Within r²SCAN+rVV10 shifted to the HSE06 gap, C₉H₇NO₄ (P2₁, no. 4) is found to have an onset of direct absorption at 1 per μm of 3.32 eV, a calculated onset above band gap of 0.01 eV, an onset of direct absorption at 10 per μm of 3.34 eV, a direct absorption at 589 nm of 0.00 per μm and an efficiency of an ideal solar cell 0.5 μm thick by direct absorption of 2.2 %.
Within r²SCAN shifted to the HSE06 gap, CsKBeH₄ (Cmcm, no. 63) is found to have an onset of direct absorption at 1 per μm of 5.04 eV, a calculated onset above band gap of 0.09 eV, an onset of direct absorption at 10 per μm of 5.44 eV, a direct absorption at 589 nm of 0.00 per μm and an efficiency of an ideal solar cell 0.5 μm thick by direct absorption of 0.0 %.
AcTh₂GeN₅ (I4/mcm, no. 140) was studied in r²SCAN shifted to the HSE06 gap, where its onset of direct absorption at 1 per μm equals 2.81 eV, its calculated onset above band gap equals 0.04 eV, its onset of direct absorption at 10 per μm equals 3.73 eV, its direct absorption at 589 nm equals 0.00 per μm and its efficiency of an ideal solar cell 0.5 μm thick by direct absorption equals 5.6 %.
AgBiPdF₆ (P4₂nm, no. 102) was studied in r²SCAN shifted to the HSE06 gap, where its onset of direct absorption at 1 per μm equals 3.11 eV, its calculated onset above band gap equals 0.04 eV, its onset of direct absorption at 10 per μm equals 3.23 eV, its direct absorption at 589 nm equals 0.00 per μm and its efficiency of an ideal solar cell 0.5 μm thick by direct absorption equals 3.4 %.
Within r²SCAN shifted to the HSE06 gap + SOC, matlockite-type CaIF (P4/nmm) is found to have an onset of direct absorption at 1 per μm of 5.18 eV, a calculated onset above band gap of 0.16 eV, an onset of direct absorption at 10 per μm of 5.60 eV, a direct absorption at 589 nm of 0.00 per μm and an efficiency of an ideal solar cell 0.5 μm thick by direct absorption of 0.0 %.
Li2NbOF5 (C2) was studied in r²SCAN shifted to the HSE06 gap, where its onset of direct absorption at 1 per μm equals 6.64 eV, its calculated onset above band gap equals 0.07 eV, its onset of direct absorption at 10 per μm equals 7.47 eV, its direct absorption at 589 nm equals 0.00 per μm and its efficiency of an ideal solar cell 0.5 μm thick by direct absorption equals 0.0 %.
Within r²SCAN shifted to the HSE06 gap, CdTcF₆ (R-3, no. 148) is found to have an onset of direct absorption at 1 per μm of 5.32 eV, a calculated onset above band gap of 1.13 eV, an onset of direct absorption at 10 per μm of 6.91 eV, a direct absorption at 589 nm of 0.00 per μm and an efficiency of an ideal solar cell 0.5 μm thick by direct absorption of 0.0 %.
Within r²SCAN shifted to the HSE06 gap, PbNbF₇ (P2₁/m, no. 11) is found to have an onset of direct absorption at 1 per μm of 6.01 eV, a calculated onset above band gap of 0.16 eV, an onset of direct absorption at 10 per μm of 6.19 eV, a direct absorption at 589 nm of 0.00 per μm and an efficiency of an ideal solar cell 0.5 μm thick by direct absorption of 0.0 %.
Within r²SCAN+rVV10 shifted to the HSE06 gap, BaMnSnS₄ (Fdd2, no. 43) is found to have an onset of direct absorption at 1 per μm of 3.21 eV, a calculated onset above band gap of 0.04 eV, an onset of direct absorption at 10 per μm of 3.39 eV, a direct absorption at 589 nm of 0.00 per μm and an efficiency of an ideal solar cell 0.5 μm thick by direct absorption of 2.8 %.
Within r²SCAN shifted to the HSE06 gap + SOC, BiMoO4F (P21/c) is found to have an onset of direct absorption at 1 per μm of 3.99 eV, a calculated onset above band gap of 0.13 eV, an onset of direct absorption at 10 per μm of 4.07 eV, a direct absorption at 589 nm of 0.00 per μm and an efficiency of an ideal solar cell 0.5 μm thick by direct absorption of 0.0 %.
Sr₂ZnO₃ (C2/c, no. 15) was studied in r²SCAN shifted to the HSE06 gap, where its onset of direct absorption at 1 per μm equals 4.26 eV, its calculated onset above band gap equals 0.10 eV, its onset of direct absorption at 10 per μm equals 5.35 eV, its direct absorption at 589 nm equals 0.00 per μm and its efficiency of an ideal solar cell 0.5 μm thick by direct absorption equals 0.0 %.
Within r²SCAN shifted to the HSE06 gap, BaZrO3 (Imma) is found to have an onset of direct absorption at 1 per μm of 4.96 eV, a calculated onset above band gap of 0.26 eV, an onset of direct absorption at 10 per μm of 5.50 eV, a direct absorption at 589 nm of 0.00 per μm and an efficiency of an ideal solar cell 0.5 μm thick by direct absorption of 0.0 %.
Within r²SCAN+rVV10 shifted to the HSE06 gap, Rb₃Ce₂AcSe₆ (C2/m, no. 12) is found to have an onset of direct absorption at 1 per μm of 3.32 eV, a calculated onset above band gap of 0.21 eV, an onset of direct absorption at 10 per μm of 5.10 eV, a direct absorption at 589 nm of 0.00 per μm and an efficiency of an ideal solar cell 0.5 μm thick by direct absorption of 1.0 %.
CaPb₂Cl₆ (P4₂/mnm, no. 136) was studied in r²SCAN shifted to the HSE06 gap + SOC, where its onset of direct absorption at 1 per μm equals 3.93 eV, its calculated onset above band gap equals 0.15 eV, its onset of direct absorption at 10 per μm equals 4.18 eV, its direct absorption at 589 nm equals 0.00 per μm and its efficiency of an ideal solar cell 0.5 μm thick by direct absorption equals 0.0 %.
GdY₃(PO₄)₄ (Cm, no. 8) was studied in r²SCAN shifted to the HSE06 gap, where its onset of direct absorption at 1 per μm equals 8.05 eV, its calculated onset above band gap equals 0.23 eV, its onset of direct absorption at 10 per μm equals 9.54 eV, its direct absorption at 589 nm equals 0.00 per μm and its efficiency of an ideal solar cell 0.5 μm thick by direct absorption equals 0.0 %.
C₇H₅ClN₄O (P2₁/c, no. 14) was studied in r²SCAN+rVV10 shifted to the HSE06 gap, where its onset of direct absorption at 1 per μm equals 4.68 eV, its calculated onset above band gap equals 0.05 eV, its onset of direct absorption at 10 per μm equals 4.69 eV, its direct absorption at 589 nm equals 0.00 per μm and its efficiency of an ideal solar cell 0.5 μm thick by direct absorption equals 0.0 %.
Within r²SCAN+rVV10 shifted to the HSE06 gap, C₁₀H₁₃ClN₆O₃ (P-1, no. 2) is found to have an onset of direct absorption at 1 per μm of 4.24 eV, a calculated onset above band gap of 0.06 eV, an onset of direct absorption at 10 per μm of 4.24 eV, a direct absorption at 589 nm of 0.00 per μm and an efficiency of an ideal solar cell 0.5 μm thick by direct absorption of 0.0 %.
Within r²SCAN shifted to the HSE06 gap, Cs3SrCd2F9 (P-3m1) is found to have an onset of direct absorption at 1 per μm of 7.06 eV, a calculated onset above band gap of 0.63 eV, an onset of direct absorption at 10 per μm of 7.75 eV, a direct absorption at 589 nm of 0.00 per μm and an efficiency of an ideal solar cell 0.5 μm thick by direct absorption of 0.0 %.
TlCoAsCl₆ (P312, no. 149) was studied in r²SCAN+U+rVV10 shifted to the HSE06 gap, where its onset of direct absorption at 1 per μm equals 3.62 eV, its calculated onset above band gap equals 0.29 eV, its onset of direct absorption at 10 per μm equals 4.29 eV, its direct absorption at 589 nm equals 0.00 per μm and its efficiency of an ideal solar cell 0.5 μm thick by direct absorption equals 0.7 %.
NaCaTmBr₆ (P-31c, no. 163) was studied in r²SCAN+rVV10 shifted to the HSE06 gap (remark: 4f levels left out), where its onset of direct absorption at 1 per μm equals 5.71 eV, its calculated onset above band gap equals 0.25 eV, its onset of direct absorption at 10 per μm equals 5.90 eV, its direct absorption at 589 nm equals 0.00 per μm and its efficiency of an ideal solar cell 0.5 μm thick by direct absorption equals 0.0 %.
Y4Ga2O9 (Pbcn) was studied in r²SCAN shifted to the HSE06 gap, where its onset of direct absorption at 1 per μm equals 5.27 eV, its calculated onset above band gap equals 0.06 eV, its onset of direct absorption at 10 per μm equals 6.38 eV, its direct absorption at 589 nm equals 0.00 per μm and its efficiency of an ideal solar cell 0.5 μm thick by direct absorption equals 0.0 %.
Within r²SCAN shifted to the HSE06 gap, CaTi2O5 (Pmmn) is found to have an onset of direct absorption at 1 per μm of 4.86 eV, a calculated onset above band gap of 0.03 eV, an onset of direct absorption at 10 per μm of 5.63 eV, a direct absorption at 589 nm of 0.00 per μm and an efficiency of an ideal solar cell 0.5 μm thick by direct absorption of 0.0 %.
C₈H₇N₃ (P2₁/c, no. 14) was studied in r²SCAN+rVV10 shifted to the HSE06 gap, where its onset of direct absorption at 1 per μm equals 4.41 eV, its calculated onset above band gap equals 0.00 eV, its onset of direct absorption at 10 per μm equals 4.60 eV, its direct absorption at 589 nm equals 0.00 per μm and its efficiency of an ideal solar cell 0.5 μm thick by direct absorption equals 0.0 %.
V₂O₃(SeO₃)₂ (P2₁/c, no. 14) was studied in r²SCAN shifted to the HSE06 gap, where its onset of direct absorption at 1 per μm equals 3.26 eV, its calculated onset above band gap equals 0.05 eV, its onset of direct absorption at 10 per μm equals 3.46 eV, its direct absorption at 589 nm equals 0.00 per μm and its efficiency of an ideal solar cell 0.5 μm thick by direct absorption equals 2.5 %.
Within r²SCAN+rVV10 shifted to the HSE06 gap, Cs₃Tb₂TmS₆ (C2/m, no. 12) (remark: 4f levels left out) is found to have an onset of direct absorption at 1 per μm of 3.59 eV, a calculated onset above band gap of 0.60 eV, an onset of direct absorption at 10 per μm of 3.74 eV, a direct absorption at 589 nm of 0.00 per μm and an efficiency of an ideal solar cell 0.5 μm thick by direct absorption of 0.8 %.
Ce₃CuSiS₇ (P6₃, no. 173) was studied in r²SCAN shifted to the HSE06 gap, where its onset of direct absorption at 1 per μm equals 2.81 eV, its calculated onset above band gap equals 0.20 eV, its onset of direct absorption at 10 per μm equals 4.06 eV, its direct absorption at 589 nm equals 0.00 per μm and its efficiency of an ideal solar cell 0.5 μm thick by direct absorption equals 4.9 %.
Within r²SCAN shifted to the HSE06 gap, Mg₂VN₃ (Cmc2₁, no. 36) is found to have an onset of direct absorption at 1 per μm of 3.44 eV, a calculated onset above band gap of 0.38 eV, an onset of direct absorption at 10 per μm of 3.75 eV, a direct absorption at 589 nm of 0.00 per μm and an efficiency of an ideal solar cell 0.5 μm thick by direct absorption of 1.2 %.
Within r²SCAN+rVV10 shifted to the HSE06 gap, C16H16BFeP (P-1) is found to have an onset of direct absorption at 1 per μm of 4.38 eV, a calculated onset above band gap of 0.03 eV, an onset of direct absorption at 10 per μm of 5.92 eV, a direct absorption at 589 nm of 0.00 per μm and an efficiency of an ideal solar cell 0.5 μm thick by direct absorption of 0.0 %.
RbPbBr2Cl (I4/mcm) was studied in r²SCAN+rVV10 shifted to the HSE06 gap, where its onset of direct absorption at 1 per μm equals 2.91 eV, its calculated onset above band gap equals 0.09 eV, its onset of direct absorption at 10 per μm equals 3.55 eV, its direct absorption at 589 nm equals 0.00 per μm and its efficiency of an ideal solar cell 0.5 μm thick by direct absorption equals 5.7 %.
AgCl4F (C2/c) was studied in r²SCAN+rVV10 shifted to the HSE06 gap, where its onset of direct absorption at 1 per μm equals 3.06 eV, its calculated onset above band gap equals 0.23 eV, its onset of direct absorption at 10 per μm equals 3.81 eV, its direct absorption at 589 nm equals 0.00 per μm and its efficiency of an ideal solar cell 0.5 μm thick by direct absorption equals 3.9 %.
Within r²SCAN+U shifted to the HSE06 gap, Li₄CoO₄ (P-1, no. 2) is found to have an onset of direct absorption at 1 per μm of 3.09 eV, a calculated onset above band gap of 0.07 eV, an onset of direct absorption at 10 per μm of 3.29 eV, a direct absorption at 589 nm of 0.00 per μm and an efficiency of an ideal solar cell 0.5 μm thick by direct absorption of 3.5 %.
barium manganese trioxide (P-6m2, no. 187) was studied in r²SCAN+U shifted to the HSE06 gap, where its onset of direct absorption at 1 per μm equals 3.67 eV, its calculated onset above band gap equals 0.17 eV, its onset of direct absorption at 10 per μm equals 3.75 eV, its direct absorption at 589 nm equals 0.00 per μm and its efficiency of an ideal solar cell 0.5 μm thick by direct absorption equals 0.7 %.